Simulation summary

Calculations on Na2HgSe2 (#139) (ε_biax = +0.8% in the (001) plane) with PET-OMat-S (machine-learned potential) yield an energy relative to the unstrained cell of 0.517 meV/atom and a mean in-plane stress, positive in tension of 0.331 GPa. With PBEsol, we obtain for InNiF6 (#148) (+3% [0001] uniaxial strain, lateral dimensions fixed) (remark: doubtful) an energy relative to the unstrained cell of 3.170 meV/atom and a uniaxial stress, positive in tension of 2.755 GPa. Calculations on A-type Y2O3 (sheared by +3.6% between the [0001] and [11-20] axes) with PBEsol yield an energy relative to the unstrained cell of 4.674 meV/atom and a shear stress of 3.135 GPa. Calculations on ZrSe3 (P21/m) (+1% uniaxial strain along [010]) with GFN1-xTB (tight binding) yield an energy relative to the unstrained cell of 0.582 meV/atom and a uniaxial stress, positive in tension of 0.906 GPa. Calculations on AlN (under biaxial strain of -2.25% in the (11-20) plane, other dimensions fixed) with revTPSS yield an energy relative to the unstrained cell of 16.48 meV/atom and a mean in-plane stress, positive in tension of -11.46 GPa. Calculations on Zn2Ga2O5 (#160) (under biaxial strain of +3% in the (10-10) plane, other dimensions fixed) with r2SCAN+D4 yield an energy relative to the unstrained cell of 23.06 meV/atom and a mean in-plane stress, positive in tension of 10.65 GPa. With PET-MAD-S 1.6+D3(BJ) (machine-learned potential), we obtain for Rb4SSe (#123) (ε_biax = -1% in the (001) plane) an energy relative to the unstrained cell of 0.811 meV/atom and a mean in-plane stress, positive in tension of -0.330 GPa. With GFN1-xTB (tight binding), we obtain for GeSi7 (I-42m) (+2% biaxial strain in the (001) plane) an energy relative to the unstrained cell of 6.837 meV/atom and a mean in-plane stress, positive in tension of 2.388 GPa. Calculations on InGa3Te2Se2 (R3m) (-1% biaxial strain in the (0001) plane) with rVV10 yield an energy relative to the unstrained cell of 1.445 meV/atom and a mean in-plane stress, positive in tension of -0.792 GPa. Calculations on 1T-PtS2 (ε_biax = -1.5% in the (10-10) plane) with SevenNet-l3i5+D3(BJ) (machine-learned potential) yield an energy relative to the unstrained cell of 3.006 meV/atom and a mean in-plane stress, positive in tension of -1.853 GPa. With TM, we obtain for cubic BN (+3.6% [001] uniaxial strain, lateral dimensions fixed) an energy relative to the unstrained cell of 17.84 meV/atom and a uniaxial stress, positive in tension of 27.41 GPa. With rev-vdW-DF2, we obtain for Rb2PdOSe (#44) (sheared by +1.8% between the [010] and [001] axes) an energy relative to the unstrained cell of 0.207 meV/atom and a shear stress of 0.168 GPa. With r2SCAN+D3(BJ), we obtain for 3R-MoSe2 (+1% [1-100] uniaxial strain) an energy relative to the unstrained cell of 1.068 meV/atom and a uniaxial stress, positive in tension of 1.667 GPa. With LAK, we obtain for GeSi3 (#156) (ε_biax = +2.4% in the (0001) plane) an energy relative to the unstrained cell of 16.67 meV/atom and a mean in-plane stress, positive in tension of 5.055 GPa. With SevenNet-0 (machine-learned potential), we obtain for LaFeGe3 (I4mm) (-2.25% biaxial strain in the (001) plane) an energy relative to the unstrained cell of 7.754 meV/atom and a mean in-plane stress, positive in tension of -2.924 GPa. With PET-MAD-S 1.6 (machine-learned potential), we obtain for Zr3Ti6CN2 (#12) (ε_biax = +1.6% in the (001) plane) an energy relative to the unstrained cell of 6.408 meV/atom and a mean in-plane stress, positive in tension of 4.165 GPa. With PBEsol, we obtain for 33R-SiC (ε_biax = -1% in the (11-20) plane) an energy relative to the unstrained cell of 3.574 meV/atom and a mean in-plane stress, positive in tension of -5.603 GPa. Calculations on Hg2Zn4S3Se3 (#156) (+1% [0001] uniaxial strain) with LDA yield an energy relative to the unstrained cell of 0.643 meV/atom and a uniaxial stress, positive in tension of 1.015 GPa. Calculations on CsC2O2 (#12) (+1.2% [010] uniaxial strain) with MACE-MPA-0 (machine-learned potential) (remark: doubtful: it relaxed to a cell whose proportions differ from the given one's by over 8%) yield an energy relative to the unstrained cell of 0.218 meV/atom and a uniaxial stress, positive in tension of 0.290 GPa. Calculations on TiSi3C4 (Pmm2) (+1% biaxial strain in the (001) plane, other dimensions held) with MS1 yield an energy relative to the unstrained cell of 3.065 meV/atom and a mean in-plane stress, positive in tension of 4.491 GPa. With PBEsol, we obtain for MgSc2Pd3 (P4/mmm) (+3.6% uniaxial strain along [110]) an energy relative to the unstrained cell of 8.672 meV/atom and a uniaxial stress, positive in tension of 4.579 GPa. Calculations on Sc3AsS2Se4 (Cm) (+1.5% uniaxial strain along [010]) with r2SCAN+D3(BJ) yield an energy relative to the unstrained cell of 1.645 meV/atom and a uniaxial stress, positive in tension of 1.539 GPa. Calculations on InGaAl2N4 (#166) (-2% [0001] uniaxial strain) with PET-OMAD-S+D3(BJ) (machine-learned potential) yield an energy relative to the unstrained cell of 6.684 meV/atom and a uniaxial stress, positive in tension of -11.29 GPa. With r2SCAN+rVV10, we obtain for hexagonal YSi2 (+3.6% [1-100] uniaxial strain, lateral dimensions fixed) (remark: doubtful) an energy relative to the unstrained cell of 6.307 meV/atom.